According to DFT (r2SCAN), a random alloy of Y0.5Ca0.5B6 (Pm-3m) has an average nearest-neighbor distance d(Y–B) of 3.02 angstrom and an average nearest-neighbor distance d(Ca–B) of 3.02 angstrom. According to hybrid DFT (HSE06), the (001) F4 Mn1 Sr1 surface (I41/a, No. 88) (terminated by 2 F, with SrMn beneath, from the bulk band edges) has a VBM depth below vacuum of 7.82 eV. According to r2SCAN+rVV10 with HSE06 band edges, H_i in ordered Ga0.5Al0.5Sb (R3m, No. 160) (optimal growth conditions for forming the defect) has a formation energy E_f of the defect with charge +1 for a Fermi level at the top of the valence band of 1.53 eV and a formation energy E_f of the defect with charge -1 for a Fermi level at the top of the valence band of 2.34 eV. According to r2SCAN+rVV10 with HSE06 band edges, V on Zn's site in ZnAl2Te4 (I-4) (remark: further charges may be stable) has an ε(0/+) − Ev of 0.85 eV, an Ec − ε(0/+) of 1.59 eV, an ε(−/0) − Ev of 2.12 eV and an Ec − ε(−/0) of 0.33 eV. At the r2SCAN+rVV10 level, the (10-2) surface of β-V2O5 (P21/m) (ending in half a plane of O over O (out of VO), O, V, V (out of VO), half a plane of O and O) shows a direction-averaged surface stress (tensile positive) of 0.5 N/m. According to r2SCAN+rVV10 with HSE06 band edges, H_i in ordered Mg0.5Zn0.5Se (R3m, No. 160) (optimal growth conditions for forming the defect) has a formation energy E_f of the defect with charge +1 for a Fermi level at the top of the valence band of 0.40 eV and a formation energy E_f of the defect with charge -1 for a Fermi level at the top of the valence band of 3.72 eV. At the r2SCAN with HSE06 band edges level, Fe_Sc in ordered Sc0.5Al0.5N (Pmc21, No. 26) shows an ε(2+/3+) − Ev of 0.01 eV, an Ec − ε(2+/3+) of 4.22 eV, an ε(+/2+) − Ev of 0.51 eV, an Ec − ε(+/2+) of 3.72 eV, an ε(0/+) − Ev of 0.93 eV and an Ec − ε(0/+) of 3.30 eV. According to r2SCAN+rVV10 with HSE06 band edges, O_Te in Ga2 In1 Te3 (C2/m, No. 12) (4i position, fractional coordinates 0.47, 0, 0.68) (remark: further charges may be stable) has a 0–0 transition energy for hole capture starting from charge state -2 of 1.38 eV, a dFC (hole capture, initial charge state -2) of 0.29 eV, a mean phonon energy ħω for hole capture at q = -2 of 16 meV, a lower-bound estimate of the Huang–Rhys parameter S for hole trapping in charge state -2 of 18.0, a classical NMP hole-capture barrier (initial charge state -2) of 1.05 eV and a photoluminescence peak energy for radiative recombination of a valence-band hole with the defect in charge state -2 of 1.10 eV. According to DFT (r2SCAN), the (101) tetragonal SnP surface (Sn-terminated, with P beneath and, on the other side, P-terminated, with Sn beneath) has a γ_avg of 0.35 J/m^2 and a tensile surface stress averaged over both faces and all in-plane directions of 0.7 N/m. At the DFT (r2SCAN) level, Mo and Se on each other's sites in Mo15 Se19 (R-3c, No. 167) (charge: 0) shows an antisite pair formation energy (nearby sites) of 4.69 eV. According to DFT (r2SCAN), dilute Ba_Ti in B1 Ti1 (Pnma, No. 62) has a ΔH_sol at saturation of 7.59 eV and a volume change of 11.2 Å³ per solute atom. According to hybrid DFT (HSE06), H_i in B3 Bi1 F12 (P63/m, No. 176) has an ε(−/+) − Ev of 5.59 eV and an Ec − ε(−/+) of 2.36 eV. At the r2SCAN with HSE06 band edges level, Al_Ge in Cu1 Dy3 Ge1 Se7 (P63, No. 173) (remark: further charges may be stable) shows a no. of unpaired electrons for defect charge 0 of 1 and a no. of unpaired electrons for defect charge -1 of 0.00. According to hybrid DFT (HSE06), a random alloy of In0.75Al0.25N (P63mc) has a theoretical Eg of 1.52 eV. At the DFT (r2SCAN) level, the (010) surface of CaGaO(BO3) (Ccc2) (ending in O over Ca, from the bulk band edges) shows an EA of 1.80 eV. According to r2SCAN with HSE06 band edges, Se_O in monoclinic ZrO2 (P21/c, No. 14) (4e Wyckoff site, (x, y, z) = (0.43, 0.17, 0.66)) (remark: further charges may be stable) has a zero-phonon line (ZPL) for electron capture at q = +2 of 2.68 eV and a Franck–Condon relaxation energy on electron trapping by the +2 charge state of 2.08 eV. At the hybrid DFT (HSE06) level, N_Se in Ga1 Se2 (P1, No. 1) (1a (0.5, 0.89, 0.24)) shows an ε(−/0) − Ev of 0.41 eV and an Ec − ε(−/0) of 1.19 eV. At the DFT (r2SCAN) level, a self-trapped electron in Ca2 O8 Pt3 (R-3m, No. 166) shows a polaron self-trapping energy of 0.55 eV, a trap level below the conduction band edge of 1.52 eV, a structural distortion energy ΔE_dist of 0.97 eV and a hopping energy barrier E_hop of 0.31 eV. At the DFT (r2SCAN) level, the (111) Nd1 Pt2 surface (Fd-3m, No. 227) (terminated by half a plane of Pt, with Nd beneath) shows an E_surf of 1.60 J/m^2. At the hybrid DFT (HSE06) level, the Sc_Hf-F_i associate in baddeleyite-type HfO2 (remark: Sc_Hf–F_i(0) can rearrange into a lower defect; the host may rearrange around Sc_Hf–F_i(0); Sc_Hf–F_i can rearrange into a lower defect; shallow levels aren't counted) shows a maximum stable charge of 0 e. At the hybrid DFT (HSE06) level, C on Si's site next to Cl on C's site in 4H-SiC (P63mc) (remark: C_Si–Cl_C(-1) can rearrange into a lower defect; C_Si–Cl_C can rearrange into a lower defect) shows a total magnetic moment in charge state -1 of 0 μ_B. According to r2SCAN+rVV10 with HSE06 band edges, v_Se in Cs1 Se3 Sn1 (P-1, No. 2) (2i position, fractional coordinates 0.19, 0.62, 0.61) (remark: further charges may be stable; From another starting structure this defect rearranged the whole cell, so a lower form exists, its energies are upper limits, and its levels may be wrong) has a 0–0 transition energy for hole capture starting from charge state -1 of 1.58 eV, a dFC (hole capture, initial charge state -1) of 0.53 eV, a mean phonon energy ħω for hole capture at q = -1 of 14 meV, a lower-bound estimate of the Huang–Rhys parameter S for hole trapping in charge state -1 of 37.9, a classical NMP hole-capture barrier (initial charge state -1) of 0.52 eV and a photoluminescence peak energy for radiative recombination of a valence-band hole with the defect in charge state -1 of 1.05 eV. At the DFT (r2SCAN) level, a random alloy of Zr0.625Cr0.375O2 (P21/c) shows an atomic volume of 10.8 Å3/atom. At the r2SCAN with HSE06 band edges level, S_Zn in S1 Se2 Zn3 (Cc, No. 9) (lattice site 4a (0.02 0.42 0.01), growth environment most favourable for its incorporation) shows a formation energy E_f of the defect with charge +2 for a Fermi level at the top of the valence band of 1.99 eV, a formation energy E_f of the defect with charge +1 for a Fermi level at the top of the valence band of 2.08 eV, a formation energy E_f of the defect with charge 0 for a Fermi level at the top of the valence band of 2.61 eV, a formation energy E_f of the defect with charge -1 for a Fermi level at the top of the valence band of 4.21 eV and a formation energy E_f of the defect with charge -2 for a Fermi level at the top of the valence band of 6.05 eV. At the CCSD(T) embedded in RPA+ level, interstitial Li diffusion in Al1 As1 (zinc-blende, q=+1) shows a migration energy barrier for 3D percolation of 0.71 eV. According to r2SCAN+rVV10 with HSE06 band edges, Er_Bi in Bi2 O10 Te2 W1 (C2/c, No. 15) (remark: 4f levels left out) has an ε(0/+) − Ev of 0.32 eV and an Ec − ε(0/+) of 3.59 eV. According to DFT (r2SCAN), the (011) surface of TaMo3B2C2 (Amm2) (ending in Ta over C and, on the other side, ending in B over B and Mo) has a γ_avg of 3.51 J/m^2 and a tensile surface stress averaged over both faces and all in-plane directions of 1.3 N/m. According to DFT (r2SCAN), the (10-10) Al3 Ce1 Ni2 surface (P6/mmm, No. 191) (CeAl-terminated, with Ni beneath) has a vacuum work function of 3.44 eV. At the hybrid DFT (HSE06) level, the (101) surface of Bi3O2Se3 (I4/mmm) (ending in Bi over O, Se and Bi, from the bulk band edges) shows a VBM depth below vacuum of 4.75 eV. At the DFT (r2SCAN) level, the (001) In3 Zr1 surface (I4/mmm, No. 139) (ZrIn-terminated, with 2 In beneath and, on the other side, terminated by 2 In, with ZrIn beneath) shows a γ_avg of 1.16 J/m^2 and a tensile surface stress averaged over both faces and all in-plane directions of 1.1 N/m. According to hybrid DFT (HSE06), the (001) Ag1 Mn1 S4 Sn1 surface (Imma, No. 74) (terminated by 2 S, with 2 Sn beneath, from the bulk band edges) has an EA of 5.76 eV. At the DFT (r2SCAN) level, v_Al⁰ in Al2 Ge2 La1 (P-3m1, No. 164) (aluminum chemical potential at its upper limit) shows an unrelaxed defect formation energy of 0.73 eV.